Computed values

Cs3TlICl5 (space group F-43m) by DFT-r2SCAN → modulus of elasticity in shear 6 GPa, modulus of elasticity in tension 14 GPa
LaEuHf3N5 (space group R3m) by DFT-PBEsol → mean linear thermal expansion coefficient at 300 K (full QHA, PBEsol) 7.7 ppm/K, absolute ratio of negative- to positive-Grüneisen mode contributions to thermal expansion at 300 K (PBEsol) 0.0 %
Cu2NiF6 (space group P21/c) by r²SCANh → calculated minimum direct energy gap 3.00 eV, mass density 4.96 g/cm^3
GaAsO3 (space group R-3), orbitals: As Ga O by r²SCAN+rVV10 → O p contribution to the monolayer valence band maximum 63 %, As s-projected share of the lowest unoccupied states of the isolated monolayer 0.0 %, proportion of arsenic p states at the bottom of the conduction band of a free-standing single layer 52 %, Ga s-projected share of the lowest unoccupied states of the isolated monolayer 23 %, proportion of gallium p states at the bottom of the conduction band of a free-standing single layer 0.0 %, O s-projected share of the lowest unoccupied states of the isolated monolayer 9 %